Simulation summary

Formula; Space group; System; Theory; Atomic volume [Å3/atom]
tetragonal ordered AgBr₀.₂I₀.₈; I4/mmm; -2% (110) biaxial strain; r2SCAN+D4; 26.8